First-principles data

We ran r2SCAN meta-GGA on La2ScPt4Al3 in P-4m2 and found that its mean Bader basin volume (La) is 21.7 Å³, its mean Bader basin volume (Sc) is 11.3 Å³, its mean Bader basin volume (Pt) is 30.9 Å³ and its mean Bader basin volume (Al) is 8.2 Å³.
We ran r2SCAN meta-GGA on Sr8Rh3IrO16 in I-4 and found that its mean Bader basin volume (Sr) is 16.4 Å³, its mean Bader basin volume (Rh) is 10.8 Å³, its mean Bader basin volume (Ir) is 11.2 Å³ and its mean Bader basin volume (O) is 13.2 Å³.
When HfNb2C3 in P-3m1 is calculated with r2SCAN meta-GGA, the mean Bader basin volume (Hf) is 10.8 Å³, the mean Bader basin volume (Nb) is 11.0 Å³ and the mean Bader basin volume (C) is 12.3 Å³.
When Sr2PdPt2 in Immm is calculated with r2SCAN meta-GGA, the mean Bader basin volume (Sr) is 18.6 Å³, the mean Bader basin volume (Pd) is 24.8 Å³ and the mean Bader basin volume (Pt) is 26.8 Å³.